Sr(H2S)(SH)2 (Pmc21) by hybrid DFT (HSE06) → theoretical energy band gap 5.0 eV
K2HfSnS4 (P2/m) by hybrid DFT (HSE06) → theoretical energy band gap 0.6 eV
rhombohedral BaBi₂Al₂O₇ (R32, #155) by hybrid DFT (HSE06) → theoretical energy band gap 4.6 eV
cubic Ba₂TmReO₆ (Fm3̄m, #225) by DFT (r2SCAN) (remark: 4f levels left out) → theoretical energy band gap 0.0 eV
monoclinic RbMgZrSe₃ (P2₁/m, #11) by hybrid DFT (HSE06) → theoretical energy band gap 0.0 eV
trigonal Mg₃Ta₆O₁₁ (P3̄m1, #164) by GW (G0W0 from r2SCAN) → theoretical energy band gap 1.4 eV
tetragonal BaAgCu₂F₈ (I4̄, #82) by hybrid DFT (HSE06) → theoretical energy band gap 0.0 eV
orthorhombic CsKCuSb (Cmcm, #63) by r2SCAN+rVV10 → theoretical energy band gap 0.8 eV